Crystal  Symmetry  Method  Result
Mo-Co-Ga compound MoCoGa  #107  r2SCAN  magnitude of e²qQ/h at the Co site 4.95 MHz; maximum cobalt nuclear quadrupole resonance (NQR) frequency 1.06 MHz; principal component of the electric field gradient at the gallium site -4.25 ×10²¹ V/m²; asymmetry parameter of the electric field gradient at Ga 0.00; magnitude of e²qQ/h at the Ga site 17.6 MHz; maximum gallium nuclear quadrupole resonance (NQR) frequency 8.78 MHz
Y-Ru-Zn compound YRuZn  #62  r2SCAN  ρλ along the worst axis 35.1 ×10⁻¹⁶ Ω m²
Zr-Nb-Rh compound Zr₄NbRh₃  #123  r2SCAN  cell volume per atom 18.3 Å³ per atom
Ag-In-Ga compound AgIn₂Ga₉  #123  r2SCAN  Ag-4d N(E_F) per eV per Ag atom 0.079; In-5s N(E_F) per eV per In atom 0.11; In-5p N(E_F) per eV per In atom 0.32; Ga-4s N(E_F) per eV per Ga atom 0.10; Ga-4p N(E_F) per eV per Ga atom 0.29